TASK gives interstitial H near the Si(111)/SiO2 interface (0.8 Å into the Si from interface 1, bonded to 2 Si at charge +1, bonded to 1 Si at charge -1) (remark: one site in one model; a metastable level in HSE06; its depth differs with its charge; the same calculation in HSE06 missed its lab check) a trap energy ET − EV for the 0/-1 transition, referenced to the Si valence band of 0.73 eV.
HISS gives the P_Si–H complex near the Si(001)/Si3N4 interface (9.3 Å into the Si from interface 1) (remark: one site in one model; the passivant doesn't stay bonded at the defect; its depth differs with its charge; the same calculation in HSE06 missed its lab check) a trap energy ET − EV for the +1/0 transition, referenced to the Si valence band of 0.55 eV.